| Compound | Space group | System | Functional | Result |
|---|---|---|---|---|
| BaLaAuSi3 | Amm2 | - | DFT (r2SCAN) | lattice constant a 4.283 Å; lattice constant b 9.318 Å; lattice constant c 14.65 Å |
| LaSb₂As₃ | No. 38 | tin-on-arsenic substitution (next to 6 Sb), (101̄0) biaxial strain ε∥ = +1.5% (ordered-cell indexing), 8.33% Sn | DFT-PBE | lattice constant a 10.87 Å; lattice constant b 4.231 Å; lattice constant c 7.174 Å; mean distance from the doped site to its 6 nearest neighbours 3.056 Å; change in volume per atom 0.915 % |
| MoCaBa₂O₆ | No. 87 | fluorine-on-oxygen substitution (6-fold site), dopant: F, 16.7% | DFT (LDA) | lattice constant a 5.845 Å; lattice constant c 8.423 Å; mean distance from the doped site to its nearest neighbour 2.210 Å; change in volume per atom 2.170 % |
| Cs3Rb3Cl3IBr2 | Cmm2 | Se substituting for Br, 1 in 6 | DFT-PBEsol | lattice constant a 5.794 Å; lattice constant b 17.40 Å; lattice constant c 8.334 Å; mean distance from the doped site to its 14 nearest neighbours 3.844 Å; change in volume per atom -0.141 % |
| GaInP₂ | No. 156 | zinc-on-gallium substitution (site 1 of 3), substitution level 1/9 | DFT-PBE | lattice constant a 4.047 Å; lattice constant c 19.90 Å; mean distance from the doped site to its 4 nearest neighbours 2.431 Å; change in volume per atom -0.352 % |
| GeSi₂C₂ | No. 160 | - | DFT-PBEsol | lattice constant a 3.206 Å; lattice constant c 41.68 Å |
| MgCdZn2O4 | Pm | F substituting for O (next to 1 Cd, 2 Mg and 1 Zn), 25% F | DFT-PBE | lattice constant a 4.976 Å; lattice constant b 3.327 Å; lattice constant c 6.846 Å; mean distance from the doped site to its 4 nearest neighbours 2.255 Å; change in volume per atom 6.390 % |
| AlNi₄La | No. 187 | cadmium-on-aluminum substitution, substitution level 1/6 | DFT-PBEsol | lattice constant a 5.125 Å; lattice constant c 3.858 Å; mean distance from the doped site to its 6 nearest neighbours 2.535 Å; change in volume per atom 1.193 % |